Calculated properties

Crystal	Space group	Method	Average electron effective mass [m0]
MnFrAtO6	P312	r2SCAN+U	1.20
Na3In2(PO4)3	C2/c	DFT (r2SCAN)	0.48
o-erbium manganite	-	r2SCAN+U	1.60
C12H14ClN5O2S	P-1	r2SCAN+rVV10	3.20
PuNa2Br5	Cmcm	r2SCAN+rVV10	10.00
SnGa2BaSe6	C2/c	r2SCAN+rVV10	0.34
LiAc3Cr2O9	C2	r2SCAN+U	19.00
Pa2BaK2O7	I4/mmm	DFT (r2SCAN)	16.00
Rb3NaBe2H8	P-3m1	DFT (r2SCAN)	0.60
NdPr2LaN4	P2/m	DFT (r2SCAN)	0.14
LaAsOSe2	P4/nmm	r2SCAN+rVV10	0.16
KErW2O8	C2/c	DFT (r2SCAN)	3.90
PuLiCsCl5	C2/c	r2SCAN+rVV10	16.00
Fr2MgSe2	Ibam	r2SCAN+rVV10	0.23
C10H7ClN4O7	P-1	r2SCAN+rVV10	23.00
SnBa2S4	P2_1/c	r2SCAN+rVV10	0.52
C6H4ClCu2N5	Cc	r2SCAN+rVV10	3.20
LiCuPdO4	Imma	DFT (r2SCAN)	5.80
Ba2CaNi3F12	R-3m	r2SCAN+U	6.20
Al2CaSiO6	P2/c	DFT (r2SCAN)	0.46
TiTlLiF6	P312	DFT (r2SCAN)	47.00
ZnC2O4 (zinc oxalate)	P2_1/c	DFT (r2SCAN)	3.10
OsCs4O6	R-3c	DFT (r2SCAN)	3.60
Sr2CdB2O6	C2/m	DFT (r2SCAN)	0.47
RhNaK2F6	Fm-3m	DFT (r2SCAN)	2.50
C9H15CoNO7P2	Cc	r2SCAN+rVV10	38.00
OsRuSrO6	P312	DFT (r2SCAN)	5.30
double perovskite strontium gadolinium tantalate	-	DFT (r2SCAN)	0.82
K2MgBr2Cl2	I4/mmm	r2SCAN+rVV10	0.38
AuBiTe2	R-3m	r2SCAN+rVV10	0.22
La2S3	C2/m	r2SCAN+rVV10	0.73
CdTi(PO4)2	C2/m	DFT (r2SCAN)	3.60